According to HSE06 on r²SCAN+rVV10 geometries, a free-standing (001) film of 6 cation layers cut from polar orthorhombic (Pca21) HfO2 (polar axis c, with 1 HCl taken up on each face per 26 Å² cell, faces named by its polarization as cut) (remark: not checked against measurements; the film left that phase as it relaxed, and what it became depends on the search; sensitive to the arrangement of H; the k-mesh can miss a band edge) has an ionization energy at the positive polar face of 8.59 eV, an ionization potential of the negatively polarized surface of 8.02 eV, an electron affinity of the positive polar surface of 3.35 eV, an electron affinity (EA) on the face with negative polarisation charge of 2.78 eV and a calculated band gap (counting any surface states) of 5.24 eV. At the one-shot HSE06 on r²SCAN+rVV10 orbitals and geometries level, a free-standing (111) film of 5 cation layers cut from monoclinic (P21/c) ZrO2 (with 3 NH3 taken up on each face per 49 Å² cell) (remark: not checked against measurements; sensitive to the arrangement of H; the k-mesh can miss a band edge) shows an IP (average of both sides) of 5.26 eV, an electron affinity referenced to the mean vacuum level of the two surfaces of 0.69 eV and a calculated band gap (counting any surface states) of 4.57 eV. According to r²SCAN+rVV10, a freestanding Hf₀.₅Zr₀.₅O₂ membrane with (1̄01) faces and 8 cation layers, derived from the monoclinic P21/c polymorph (Hf and Zr in alternate planes, at -3% biaxial strain, bare) (remark: the same calculation in HSE06 missed its lab check; the k-mesh can miss a band edge) has an ionisation energy from the bulk band edge (mean of both faces) of 6.87 eV.